{"compound": "Cd₂SeTe", "space_group": "P3m1", "system": "ε_[11̄00] = -2%, uniaxial", "method": "GGA-PBEsol", "mean atomic volume [A^3/atom]": 30.7}
{"compound": "CoNi₂Si₆", "space_group": "Immm", "system": "+1.5% (001) biaxial strain", "method": "CHGNet 0.3.0 (machine-learned potential)", "mean atomic volume [A^3/atom]": 13.2}
{"compound": "Cs₂Te", "space_group": "Pnma", "method": "GGA-PBEsol", "mean atomic volume [A^3/atom]": 50.4}
{"compound": "AuCu2I3", "space_group": "P3m1", "system": "-1.2% uniaxial strain along [11-20]", "method": "PBE+D4", "mean atomic volume [A^3/atom]": 29.0}